Calculated properties

diamond cubic elemental silicon, Se(Si)–O(i), charge +1, Cs symmetry, local vibrational mode: the 2nd highest of 2, mostly of atoms other than the defect's O | RPBE at r2SCAN's lattice | ω_harm (64-site cell, 1 k-point): 621 cm-1